DFT results

formula; symmetry; case; functional; remark; E_surf [J/m²]
orthorhombic Y3AlN; No. 63; (110)-oriented surface, 10.2 Å film; HSE06 hybrid DFT; doubtful: it includes the strain energy of another functional's geometry; 1.1
trigonal NaIrS2; No. 164; (11-20)-oriented surface, 3.6 Å film; DFT-LDA; doubtful: it includes the strain energy of another functional's geometry; 1.1